Simulation summary

isolated slab with 6 metal-atom layers built from bulk P21/c HfO₂ in the (001) orientation, 2×1 cell, bare, 1 Al on Hf sites and 1 F on O sites per 53 Å² cell, dopants in the middle layers
functional: r²SCAN+rVV10
remark: not checked against measurements
shortest Al–F distance: 2.34 Å
mean bond-vector change far from the dopant atoms: 0.02 Å